Compound & Space group & Case & Theory & Remark & EA [eV] \\
\hline
GaAl$_{4}$As$_{2}$Sb$_{3}$ & No. 8 & (010) surface, d$_{slab}$ = 4.2 Å & LDA & - & 3.74 \\
RbPbTlBr$_{6}$ & No. 149 & (11$\bar{2}$0) surface, d$_{slab}$ = 7.5 Å & GGA-PBEsol & - & 4.83 \\
ordered Sn$_{0.25}$Si$_{0.25}$Ge$_{0.5}$ & No. 44 & (110) surface, H-terminated 3.9 Å slab & HSE & - & 2.46 \\
ordered PtS$_{0.5}$Se$_{1.5}$ & No. 6 & atomically thin sheet, 1-layer & r2SCAN+rVV10 & doubtful & 4.62 \\